First-principles data

- CaAl2O4 (P21/c): DFT-r2SCAN hole eff. mass (b direction) 21 m_e, effective hole mass along a direction tilted 34° from the normal to the b–c plane 49 m_e
- K3InSb2 (Ibam): r²SCAN+rVV10 mh* along c 1.9 m_e, a-axis hole effective mass 3.4 m_e, hole eff. mass (b direction) 5.9 m_e
- Rb2CdPH (P2_1/m): r²SCAN+rVV10 hole eff. mass (b direction) 1.0 m_e, hole effective mass at 3° from the c axis 4.7 m_e, effective hole mass along a direction tilted 3° from the normal to the b–c plane 24 m_e
- FrCu2ICl2 (P2_1/m): r²SCAN+rVV10 hole effective mass at 3° from the c axis 1.8 m_e, hole eff. mass (b direction) 3.2 m_e, effective hole mass along a direction tilted 3° from the normal to the b–c plane 25 m_e
- NaCuIn2Se4 (I-4): r²SCAN+rVV10 effective mass of holes in the a–b plane 1.4 m_e, mh* along c 0.90 m_e
- C10H12N4O (P2/c): r²SCAN+rVV10 hole eff. mass (b direction) 1.3 m_e, hole effective mass at 23° from the c axis 2.3 m_e, effective hole mass 6° away from the [101] direction 6.2 m_e
- Sr4SCl6 (P42/nmc): r²SCAN+rVV10 effective mass of holes in the a–b plane 29 m_e
- Na2PuAlH8 (P2/m): DFT-r2SCAN a-axis hole effective mass 0.88 m_e, out-of-plane hole effective mass (⊥ ab) 23 m_e
- CsTaVS5 (P-1): r²SCAN+rVV10 hole effective mass at 11° from the c axis 5.4 m_e, hole effective mass at 13 degrees from the crystallographic a direction 22 m_e
- AuAsO4 (I-4): DFT-r2SCAN effective mass of holes in the a–b plane 8.7 m_e, mh* along c 4.1 m_e
- Na2Sc2TiSe6 (C2/m): DFT-r2SCAN hole eff. mass (b direction) 0.28 m_e, a-axis hole effective mass 0.35 m_e, out-of-plane hole effective mass (⊥ ab) 9.8 m_e
- RbBeUS4 (P2_1/m): DFT-r2SCAN hole eff. mass (b direction) 0.23 m_e, a-axis hole effective mass 0.46 m_e, out-of-plane hole effective mass (⊥ ab) 26 m_e
- aluminum sulfide (Cc): DFT-r2SCAN hole effective mass at 11° from the c axis 0.77 m_e, effective hole mass along a direction tilted 11° from the normal to the b–c plane 5.4 m_e, hole eff. mass (b direction) 6.1 m_e
- SrAgF4 (C2/m): DFT-r2SCAN valence-band hole effective mass at an angle of 19° to the reciprocal axis c* 9.1 m_e, hole eff. mass (b direction) 24 m_e, hole effective mass at 19 degrees from the crystallographic a direction 47 m_e
- Li2AgVCl6 (R3): r²SCAN+U effective mass of holes in the a–b plane 6.5 m_e, mh* along c 6.0 m_e
- GaHfSbO6 (P4_2nm): DFT-r2SCAN effective mass of holes in the a–b plane 1.7 m_e, mh* along c 2.0 m_e